First-principles data

At the DFT-PBEsol level, Zr2N2O (I4/mmm) shows a θD from the mean sound velocity of 388.8 K.

At the DFT-PBE level, OsSe2 (Pnnm) shows a θD from the mean sound velocity of 372.6 K.